Simulation summary

formula & space group & functional & ε′(633 nm) & absorptive part ε2 of the complex permittivity for 633 nm light \\
\hline
La4Ag3Zn2 & P-3m1 & DFT-r2SCAN & -9.4 & 20 \\
Sr2Ge3 & Cmcm & DFT-r2SCAN & -1.1 & 12 \\
Sc3IrGa3 & C2/m & DFT-r2SCAN & -0.99 & 16 \\
Pt5AuZn6 & Cmmm & DFT-r2SCAN & -6.0 & 13 \\
Ti2MoMn3 & P4/mmm & DFT-r2SCAN & 14 & 30 \\
BaSr2Pd9 & R-3m & DFT-r2SCAN & 0.23 & 20 \\
AlSnSe & R-3m & r²SCAN+rVV10 & 9.9 & 2.4 \\
SrLaPd & Cmcm & r²SCAN+rVV10 & -5.2 & 11 \\
Rh3Sb & Pm-3m & DFT-r2SCAN & 3.0 & 55 \\
Mg6Ga2N & Fm-3m & DFT-r2SCAN & -1.0 & 13 \\
Sc2Pt2In3Al & Cm & DFT-r2SCAN & -1.2 & 20 \\
Ti3Mo2Pt & P4/mmm & DFT-r2SCAN & -7.9 & 24 \\
ScMg2Cu & Cmcm & DFT-r2SCAN & -13 & 16 \\
Zr5InSb3 & P63/mcm & DFT-r2SCAN & -1.4 & 21 \\
TmNi4As2 & P42/mnm & DFT-r2SCAN & -2.2 & 15 \\
Hf10Ge7 & P-31m & DFT-r2SCAN & 5.2 & 17 \\
Pd4Pt2Sn & C2/m & DFT-r2SCAN & -12 & 21 \\
PaPt3 & P63/mmc & DFT-r2SCAN & 6.9 & 21 \\
FeCu5Al2 & P4/mmm & DFT-r2SCAN & -11 & 12 \\
ZrZnGa & Pnma & DFT-r2SCAN & 7.3 & 19 \\
Ca3Pd2Zn7 & R-3m & DFT-r2SCAN & -16 & 11 \\
Sb3Te2Se2 & C2/m & r²SCAN+rVV10 & 0.16 & 34 \\
LaSc5Rh4 & P4/mmm & DFT-r2SCAN & -4.5 & 14 \\
PdAgSn2 & P-3m1 & DFT-r2SCAN & -19 & 14 \\